DFT results

Cs4Bi2O5 in Cm by GGA-PBEsol -> enthalpy of formation -1.38 eV per atom
In4Ga3AlSb8 in Cm, neutral In-on-Ga antisite (site 2 of 3), 32-atom simulation cell, with respect to the elemental phases by DFT-LDA (remark: doubtful: it includes the strain energy of another functional's geometry) -> defect formation energy -0.12 eV
MgBe2N2 in P-3m1, (10-11) surface, d_slab = 13.6 Å by TASK -> ionization energy 3.72 eV
Cs2Cu2SSe in Amm2 by PET-OMat-S (machine-learned potential) -> enthalpy of formation -0.77 eV per atom
Ti5Co4Al in P4/mmm, (101) surface, d_slab = 5.7 Å by PET-OMat-S (machine-learned potential) -> E_surf 2.09 J m-2
NiAl2O4 in I41/amd, Hf dopant on a Ni site, substitution level 1/4 by r2SCAN meta-GGA (remark: doubtful: the cells may be in different spin or electronic states, so their differences needn't come from the stated change) -> average DOS within approximately ±0.4 eV of the Fermi level 0.114 states/eV per atom, highest spin magnetic moment among all atomic sites 1.319 Bohr magnetons
Cd2HgSTe2 in I-4m2, Sb substituting for S, 1 in 5 by r2SCAN+D4 -> total magnetic moment per cell 0.978 Bohr magnetons, highest spin magnetic moment among all atomic sites 0.284 Bohr magnetons
In8P3As5 in P3m1 by r2SCAN meta-GGA -> calculated widest band gap in the vicinity of the Fermi level 0.376 eV, calculated ε(lowest unoccupied) − ε(highest occupied) 0.376 eV
Zr3N4 in R-3m, C dopant on a N site (3-fold site), substitution level 1/28 by r2SCAN meta-GGA -> lattice parameter a 3.433 angstrom, cell length c 25.41 angstrom, mean dopant-site bond length (CN = 3) 2.277 angstrom, atomic volume change ΔΩ/Ω0 0.238 %
HfWSi, (100) thin film, ~10 Å thick, outermost Hf replaced by Ta by r2SCAN meta-GGA -> workfunction 3.57 eV
Sc2Hf3N4 in P-3m1 by r2SCAN meta-GGA -> mean atomic volume 12.8 A^3/atom
BaCaAsF, (101) thin film, thickness ≈ 8 Å, indices referred to the ordered cell, Cd substituted for the outermost Ca by sX-LDA -> ionization energy 4.38 eV